DFT results

Q: What does GGA-PBE give for Fe1 La2 O6 Ti1 in R-3 (-2% biaxial strain in the (0001) plane)?
A: The net spin moment is 0.4 μB/atom.

Q: What does GGA-PBE give for CsRbLi4Cl6 in C2/m (+0.5% biaxial strain in the (001) plane)?
A: The lattice parameter along the a axis is 6.937 angstrom, the lattice constant b is 12.64 angstrom, the cell length c is 6.893 angstrom, the crystallographic density Dx is 2.569 g cm⁻³, the nearest-neighbor distance averaged over all atoms is 2.588 angstrom and the minimum first-shell distance around Rb is 3.447 angstrom.